Simulation summary

TaMoN₂ (P-3m1)
functional: RPBE
DOS near E_F (about ±0.4 eV): 0.392 states/eV per atom

(11-20) InAlNSb surface (P3m1), 7.9-Å-thick slab
functional: GGA-PBE
mean nearest-neighbour (NN) spacing: 2.118 Å
distance between the top and bottom atomic planes of the slab: 7.435 Å
minimum interatomic distance: 1.804 Å

TiGe2O6 (C2)
functional: GGA-PBE
average distance between Ge and its 4 nearest neighbours: 1.765 Å
average distance between Ti and its 4 nearest neighbours: 1.817 Å

(010) CaTi₂O₅ surface (Pmmn), 11.8-Å-thick slab
functional: MACE-MPA-0 (machine-learned potential)
surface energy σ: 0.6 J m-2

ZnAl6SnN8 (Pm), C substituting for N (site 4 of 6), 1 in 16
functional: LAK
cell spin magnetic moment: 0.998 μ_B
maximum local spin moment: 0.169 μ_B

(110) ordered Mg₀.₅Cd₀.₅S surface (P4/mmm), 8.0-Å-thick slab
functional: GGA-PBE
conduction band minimum below the vacuum level: 4.6 eV

(11-20) ordered PbSe₀.₅Te₀.₅ surface (R-3m), 6.6-Å-thick slab
functional: DFT-LDA
workfunction: 4.7 eV

(11-20) Cu₂PBr surface (R3m), 7.3-Å-thick slab
functional: GGA-PBE
remark: doubtful: the cells may differ in a second way, such as a distortion that only some of them made, so their differences needn't come from the stated change
workfunction: 5.2 eV

Sb2Te3 (R-3m)
functional: PBE+D3(BJ)
a: 4.274 Å
cell length c: 29.82 Å
volumetric mass density: 6.615 g cm⁻³
mean nearest-neighbour (NN) spacing: 3.035 Å
mean spacing of neighbouring layers: 9.940 Å
observed: a = 4.25, c = 30.4 Å (tetradymite type, hexagonal axes), density = 6.44 g/cm³ (tetradymite)

PbSnO₂ (I-4m2)
functional: HSE
calculated band gap E_g: 1.2 eV

(11-20) GaAlAsSb surface (P3m1), 6.3-Å-thick slab
functional: GGA-PBE
valence band maximum below the vacuum level: 5.1 eV

NaLiTaNbO₆ (R3)
functional: MACE-MPA-0 (machine-learned potential)
θ_D from elastic constants: 373.4 K

Hf₃S₄Se₂ (Cm), atomically thin sheet, 1L
functional: PET-OMAD-S+D3(BJ) (machine-learned potential)
cleaving energy: 0.7 J m-2

Mo2C (Pbcn), (001) surface, 5.2 Å film
functional: revPBE
remark: doubtful: it includes the strain energy of another functional's geometry
surface energy σ: 2.8 J m-2

(010) W₃GeSi₅ surface (Cm), 6.8-Å-thick slab
functional: GGA-PBE
DOS near E_F (about ±0.2 eV): 0.677 states/eV per atom

ordered BiTe₀.₅Se₀.₅ (P3m1), S dopant on a Se site (S_Se) (site 1 of 3), site fraction 1/9
functional: PET-OMat-S (machine-learned potential)
remark: doubtful: it includes the strain energy of another functional's geometry
substitutional energy: 0.2 eV

Sc₂TaNbO₈ (P2)
functional: GGA-PBE
remark: doubtful: it includes the strain energy of another functional's geometry
enthalpy of formation: -3.1 eV atom⁻¹

beta-InSe (P6₃/mmc), As dopant on a Se site (As_Se), site fraction 1/16
functional: PBE+D3(BJ)
remark: doubtful
cell spin magnetic moment: 0.214 μ_B
maximum local spin moment: 0.031 μ_B

IrCuAl₂ (P6₃mc)
functional: revPBE
DOS near E_F (about ±0.2 eV): 0.405 states/eV per atom

Mn2Sb (P4/nmm), (100) surface, 9.7 Å film
functional: GGA-PBEsol
remark: not the ground state
mean nearest-neighbour (NN) spacing: 2.590 Å
distance between the top and bottom atomic planes of the slab: 8.252 Å
minimum interatomic distance: 2.520 Å

γ-GaSe (R3m), Bi dopant on a Se site (Bi_Se) (site 2 of 2), site fraction 1/14
functional: PET-OMat-S+D3(BJ) (machine-learned potential)
substitutional energy: 2.0 eV

(010) TiSiN₂O surface (Cc), 5.8-Å-thick slab
functional: GGA-PBEsol
mean nearest-neighbour (NN) spacing: 1.688 Å
distance between the top and bottom atomic planes of the slab: 5.479 Å
minimum interatomic distance: 1.612 Å

W2S3Te (P3m1), neutral S vacancy (site 3 of 3), 24-atom cell, from the pure elements
functional: PBE+D3(BJ)
formation enthalpy: 3.9 eV

SnPtS4 (P2/m)
functional: r2SCAN+rVV10+SOC
hole effective mass (harmonic mean over directions): 0.517 m_0

rocksalt HfN (Fm-3m), neutral N self-interstitial (Nᵢ), 32-atom cell, Hf-rich growth conditions
functional: PET-OMat-S (machine-learned potential)
formation enthalpy: 6.5 eV

(001) θ-CuGa₂ surface (P4/mmm), 11.5-Å-thick slab
functional: DFT-LDA
remark: doubtful: it includes the strain energy of another functional's geometry
surface energy σ: 1.2 J m-2

Ga4Te2SeS (Cm), sheet, 2 layers
functional: DFT-LDA
calculated band gap E_g: 1.1 eV

MoReSe₃S, atomically thin sheet
functional: GGA-PBEsol
workfunction: 4.3 eV

Ga₄TeSeS₂ (P3m1), neutral H interstitial (Hᵢ), 32-atom cell, μ_i = μ_i(pure element)
functional: PBE+D4
remark: doubtful: it includes the strain energy of another functional's geometry
formation enthalpy: 1.7 eV

brucite H₂MgO₂
functional: HSE06@PBE
calculated max. energy gap near E_F: 6.404 eV
calculated energy separation between the highest filled and lowest empty states: 6.404 eV

ZrNb2CN2 (C2/m)
functional: DFT-LDA
DOS near E_F (about ±0.4 eV): 0.379 states/eV per atom

(11-20) Li₃InGa surface (R3m), 6.9-Å-thick slab
functional: RPBE
remark: doubtful
DOS near E_F (about ±0.2 eV): 0.486 states/eV per atom